Compound & Space group & Functional & Energy relative to the P41212 phase [meV atom⁻¹] \\
\hline
fluorite-type SiO2 & Fm-3m & PW91 & 1308 \\